Simulation summary

orthorhombic ordered Sn0.25Si0.75O2 (Imm2)
functional: SevenNet-0 (machine-learned potential)
VRH shear modulus G: 129.7 GPa
E_VRH: 327.7 GPa
largest normal-mode wavenumber at the simulation cell's Brillouin-zone center: 927.4 1/cm
relative energy E_rel (reference: Cmmm ordering): 8.507 meV/atom

cubic Co3Au intermetallic (Pm-3m)
functional: EAM (force field)
VRH shear modulus G: 53.16 GPa
E_VRH: 144.7 GPa
elastic constant C11: 211.7 GPa
elastic constant C12: 154.7 GPa
elastic constant C44: 80.58 GPa
polycrystalline Poisson's ratio ν (Hill average): 0.361

SnGe3Se4 (C2/m)
functional: PET-OMAD-S (machine-learned potential)
VRH shear modulus G: 28.80 GPa
E_VRH: 73.18 GPa
polycrystalline Poisson's ratio ν (Hill average): 0.270
speed of sound (longitudinal, polycrystalline): 3.911 km s⁻¹
vt (polycrystal): 2.194 km s⁻¹
Debye characteristic temperature from elastic data: 257.0 K

trigonal PdInSn2 intermetallic (P-3m1)
functional: PET-OMat-S (machine-learned potential)
VRH shear modulus G: 12.45 GPa
E_VRH: 34.67 GPa
elastic constant C11: 63.76 GPa
elastic constant C12: 50.63 GPa
elastic constant C13: 38.71 GPa
elastic constant C33: 101.7 GPa

rhombohedral RuCo2Ni2Si10 (ruthenium cobalt nickel silicide) (R3m)
functional: PET-OMat-S (machine-learned potential)
VRH shear modulus G: 43.97 GPa
E_VRH: 120.3 GPa
elastic constant C11: 206.0 GPa
elastic constant C12: 119.9 GPa
elastic constant C13: 122.6 GPa
elastic constant C33: 225.9 GPa

trigonal HfNbAlC (hafnium niobium aluminum carbide) (P-3m1)
functional: PET-OMat-S (machine-learned potential)
VRH shear modulus G: 100.8 GPa
E_VRH: 245.1 GPa
elastic constant C11: 272.4 GPa
elastic constant C12: 68.21 GPa
elastic constant C13: 89.64 GPa
elastic constant C33: 255.2 GPa

monoclinic ordered NaGa0.5Al0.5O2 (C2/m)
functional: DFT-PBEsol
VRH shear modulus G: 86.57 GPa
E_VRH: 213.6 GPa
polycrystalline Poisson's ratio ν (Hill average): 0.234
speed of sound (longitudinal, polycrystalline): 7.590 km s⁻¹
vt (polycrystal): 4.475 km s⁻¹

InSe (Pnnm)
functional: MACE-MPA-0 (machine-learned potential)
VRH shear modulus G: 11.47 GPa
E_VRH: 29.18 GPa
polycrystalline Poisson's ratio ν (Hill average): 0.272
speed of sound (longitudinal, polycrystalline): 2.556 km s⁻¹
vt (polycrystal): 1.432 km s⁻¹
Debye characteristic temperature from elastic data: 154.9 K
measured: InSe (hexagonal): Debye temperature 190 K